DFT results

Crystal  Case  Theory  Remark  Result
aqueous cleavage of the B-O bond of BF2-OSi(OH)3 (a cluster model of borosilicate glass) by F⁻ with NH4⁺  3 additional explicit water molecules, 1 M preassociated etchant, associative pathway  LC-ωPBE-D3(BJ)/SMD//B3LYP-D4  this method missed its lab check; no saddle was found, so a constrained structure stands in for it; in ωB97M-V/SMD it lies below a neighboring minimum, so is no barrier from that side  relative Gibbs free energy of TS1 (B-O bond forming and 2 H transfers, 25 °C, separated reactants set to zero) 12.5 kJ mol⁻¹
the aqueous cleavage of the Si-Si bond of Si(SiH3)2F-SiH3 (a cluster model of silicon) by HF2⁻ with NH4⁺  3 further explicit waters, etchant at 1 mol/L, its parts already together, associative path  LC-ωPBE-D3(BJ)/SMD//B3LYP-D4  this method missed its lab check; no saddle was found, so a constrained structure stands in for it  ΔG at 25 °C from the separated reactants to the first transition state (Si–F bond formation with hydrogen transfer) 48.1 kJ mol⁻¹